BaSrHf2O6 [Pmn21]
functional: r2SCAN
ρ: 7.96 g/cc
energy above the convex hull of competing phases: 13 meV/atom
cohesive energy per atom: 7.00 eV atom⁻¹

LiTiVN3 [Imm2]
functional: PBEsol
ρ: 4.78 g/cc
energy above the convex hull of competing phases: 32 meV/atom
D(E_F): 0.30 per eV per atom

ZrAsTe [Immm]
functional: r2SCAN
ρ: 6.74 g/cc
energy above the convex hull of competing phases: -4 meV/atom
cohesive energy per atom: 4.63 eV atom⁻¹
D(E_F): 0.12 per eV per atom

Au2Ag3K [#65]
functional: r2SCAN
ρ: 9.73 g/cc
cohesive energy per atom: 2.85 eV atom⁻¹
D(E_F): 0.248 per eV per atom

Bi4As2Se3 [#164]
functional: r2SCAN+rVV10
ρ: 8.06 g/cc
energy above the convex hull of competing phases: 30 meV/atom
cohesive energy per atom: 2.95 eV atom⁻¹

CrBiO3 [#161]
functional: r2SCAN+U
ρ: 8.58 g/cc
energy above the convex hull of competing phases: 18 meV/atom
observed: CrBiO3 (perovskite, C2/c): density 8.715 g/cm³ (from unit-cell volume)

CuCoZr2Ge2 [#122]
functional: r2SCAN
ρ: 7.33 g/cc
energy above the convex hull of competing phases: 45 meV/atom
cohesive energy per atom: 5.24 eV atom⁻¹

Na4ZnP2 [R-3m]
functional: r2SCAN+rVV10
ρ: 2.12 g/cc
energy above the convex hull of competing phases: 19 meV/atom
cohesive energy per atom: 2.39 eV atom⁻¹

BaPbHf2(BO3)4 [R-3c]
functional: r2SCAN
ρ: 6.14 g/cc
energy above the convex hull of competing phases: 1 meV/atom
cohesive energy per atom: 6.79 eV atom⁻¹

Cu3TlO2 [#164]
functional: r2SCAN+U
ρ: 7.22 g/cc

SrAl2O(BO3)2 [R32]
functional: r2SCAN
ρ: 2.73 g/cc
energy above the convex hull of competing phases: 23 meV/atom
cohesive energy per atom: 6.50 eV atom⁻¹

NF3 [#160]
functional: r2SCAN+rVV10
ρ: 2.18 g/cc
energy above the convex hull of competing phases: 7 meV/atom
cohesive energy per atom: 2.43 eV atom⁻¹

Sn2CuBiSe4 [#160]
functional: r2SCAN
ρ: 6.60 g/cc
energy above the convex hull of competing phases: 56 meV/atom
cohesive energy per atom: 3.20 eV atom⁻¹

Nb5GeSb2 [#140]
functional: r2SCAN+rVV10
ρ: 8.96 g/cc
energy above the convex hull of competing phases: 38 meV/atom
cohesive energy per atom: 5.85 eV atom⁻¹
D(E_F): 0.56 per eV per atom

TlS [#194]
functional: r2SCAN+rVV10
ρ: 7.04 g/cc
energy above the convex hull of competing phases: 129 meV/atom
cohesive energy per atom: 2.92 eV atom⁻¹
D(E_F): 0.01 per eV per atom
observed: TlS (tetragonal, I4/mcm): density 7.62 g/cm³

IrNiO4 [#65]
functional: r2SCAN
ρ: 8.59 g/cc
energy above the convex hull of competing phases: 3 meV/atom
cohesive energy per atom: 4.82 eV atom⁻¹
D(E_F): 0.26 per eV per atom

Tc7V [#187]
functional: r2SCAN
ρ: 10.80 g/cc
energy above the convex hull of competing phases: 141 meV/atom
cohesive energy per atom: 6.02 eV atom⁻¹
D(E_F): 1.08 per eV per atom

Na2Mg2Al(PO4)3 [Ibca]
functional: r2SCAN
ρ: 3.43 g/cc
cohesive energy per atom: 5.39 eV atom⁻¹

Zn3CaO4 [#31]
functional: r2SCAN
ρ: 4.86 g/cc
energy above the convex hull of competing phases: 68 meV/atom
cohesive energy per atom: 4.20 eV atom⁻¹

Al5GaAg3 [#156]
functional: r2SCAN
ρ: 5.92 g/cc
energy above the convex hull of competing phases: 31 meV/atom
cohesive energy per atom: 3.27 eV atom⁻¹
D(E_F): 0.33 per eV per atom

Be31ZnO32 [#115]
functional: r2SCAN
ρ: 3.19 g/cc
energy above the convex hull of competing phases: 23 meV/atom
cohesive energy per atom: 6.20 eV atom⁻¹

Au4Ge3 [#220]
functional: PBEsol
ρ: 13.16 g/cc
energy above the convex hull of competing phases: 69 meV/atom
D(E_F): 0.36 per eV per atom

Cr4MnCoO8 [#216]
functional: r2SCAN+U
ρ: 5.04 g/cc
energy above the convex hull of competing phases: 1 meV/atom

GeNb3O3Br8F [#1]
functional: r2SCAN
ρ: 4.27 g/cc
energy above the convex hull of competing phases: 66 meV/atom
cohesive energy per atom: 4.31 eV atom⁻¹